Simulation summary

Calculations on the (211̄) monoclinic Y₂HfSnW₂O₁₂ surface [No. 3] with r2SCAN meta-GGA yield a surface energy of 0.79 J/m².
Calculations on the (312) tetragonal Al₄BiSb₃ surface [No. 121] with r2SCAN+rVV10 yield a surface energy of 0.81 J/m².
Calculations on the (101) tetragonal Zr₅Al₁₃Ge₂ surface [No. 82] with r2SCAN meta-GGA yield a surface energy of 1.47 J/m².
Calculations on the (131̄) monoclinic Cs₃BiO surface [No. 8] with r2SCAN+rVV10 (remark: may be polar) yield a surface energy of 0.32 J/m².
With r2SCAN+rVV10, we obtain for the (010) orthorhombic CrICl surface [No. 59] a surface energy of 0.16 J/m².
With r2SCAN meta-GGA, we obtain for the (100) half-Heusler ZrRuSb surface a surface energy of 1.43 J/m².
Calculations on the (101) tetragonal CaCuSF surface [No. 129] with r2SCAN meta-GGA yield a surface energy of 0.75 J/m².
With r2SCAN meta-GGA, we obtain for the (0001) rhombohedral Nb₄Pd₇Mo₈Se₈S₁₆ surface [No. 160] a surface energy of 0.22 J/m².
With r2SCAN meta-GGA, we obtain for the (001) orthorhombic ScAsS₃ surface [No. 62] a surface energy of 0.06 J/m².
With r2SCAN+rVV10, we obtain for the (321) cubic ordered Hf₁.₅Ti₁.₅Ru₄Sn surface [No. 221] a surface energy of 2.88 J/m².
Calculations on the (001) orthorhombic AcAl₂ surface [No. 74] with r2SCAN meta-GGA yield a surface energy of 0.97 J/m².
With r2SCAN meta-GGA, we obtain for the (112) surface of MnNi2Pt3 [Pmmm] a surface energy of 1.88 J/m².
With r2SCAN meta-GGA, we obtain for the (010) orthorhombic KTa₂S₄ surface [No. 59] a surface energy of 0.37 J/m².
With r2SCAN meta-GGA, we obtain for the (311) cubic NaAg₃HfTe₄ surface [No. 215] (remark: perhaps lowered by a distortion) a surface energy of 0.36 J/m².
Calculations on the (110) cubic KNa₂SbSe₃ surface [No. 198] with r2SCAN+rVV10 yield a surface energy of 0.35 J/m².
Calculations on the (0001) trigonal Sr₂Ca₅Cd₂Se₃S₆ surface [No. 164] with r2SCAN+rVV10 (remark: may be polar) yield a surface energy of 1.83 J/m².
With r2SCAN+rVV10, we obtain for the (110) orthorhombic ZnBe₂SeS₂ surface [No. 36] a surface energy of 0.67 J/m².
With r2SCAN meta-GGA, we obtain for the (010) orthorhombic Cs₃AgCu₂Te₂S surface [No. 63] a surface energy of 0.08 J/m².
Calculations on the (0001) surface of Ni2Ga3Sb [R3m] (no spin) with r2SCAN meta-GGA yield a surface energy of 0.77 J/m².
With r2SCAN meta-GGA, we obtain for the (001) orthorhombic FeNi₇N surface [No. 51] a surface energy of 0.38 J/m².
Calculations on the (100) orthorhombic Sr₃AlN₃ surface [No. 64] with r2SCAN+rVV10 yield a surface energy of 0.84 J/m².
Calculations on the (10-11) surface of D019 YAl3 [P63/mmc] with r2SCAN meta-GGA yield a surface energy of 1.38 J/m².
With r2SCAN meta-GGA, we obtain for the (310) cubic NiIr₃Zn₄ surface [No. 229] a surface energy of 2.19 J/m².
Calculations on the (001) tetragonal Sr₂Sc₇Hf₂In₃C₃O₂ surface [No. 99] with DFT (PBEsol) yield a surface energy of 0.37 J/m².
With r2SCAN meta-GGA, we obtain for the (112̄0) hexagonal Cu₃Pa₇O₁₉ surface [No. 176] a surface energy of 0.95 J/m².
Calculations on the (100) cubic perovskite SrMnO₃ surface with r2SCAN meta-GGA (remark: may be polar) yield a surface energy of 1.33 J/m².
With r2SCAN meta-GGA, we obtain for the (101̄) triclinic AuCd₁₆Ge₈Si₈P₃₁ surface [No. 1] a surface energy of 0.76 J/m².
Calculations on the (110) monoclinic RbNi₄Pb₄Bi₈ surface [No. 4] (no spin) with r2SCAN meta-GGA yield a surface energy of 0.10 J/m².
With r2SCAN meta-GGA, we obtain for the (001) surface of Zr6Pd2Hg [I4/mmm] a surface energy of 1.38 J/m².
With r2SCAN+rVV10, we obtain for the (102) monoclinic ordered LiSrSb₀.₇₅As₀.₂₅ surface [No. 6] (remark: may be polar) a surface energy of 0.82 J/m².
Calculations on the (110) cubic TlSbO₃ surface [No. 227] with r2SCAN+rVV10 yield a surface energy of 1.13 J/m².
With r2SCAN meta-GGA, we obtain for the (10-1) surface of Y4RhSn4 [C2/m] a surface energy of 0.99 J/m².